DFT results

## trigonal Al3Ni2Co(10-10) surface [P-3m1], film 10.5 angstroms in thickness
PBE results
average DOS within approximately ±0.2 eV of the Fermi level: 0.645 states/eV per atom

## Cu2Sb-type MnAlGe [P4/nmm]
optB86b-vdW results
average DOS within approximately ±0.2 eV of the Fermi level: 0.544 states/eV per atom
spin polarization around the Fermi energy: -48.33 %
max. atomic spin moment ms: 1.764 Bohr magnetons
lab value: ordered moment 1.7 μB (Cu2Sb type, for Mn, M(I) site)

## tetragonal PtAu(110) surface [P4/mmm], film 5.9 angstroms in thickness
PBEsol results
average DOS within approximately ±0.2 eV of the Fermi level: 0.909 states/eV per atom

## orthorhombic TiZrSi4(110) surface [F222], film 4.3 angstroms in thickness
PBE results
average DOS within approximately ±0.2 eV of the Fermi level: 0.464 states/eV per atom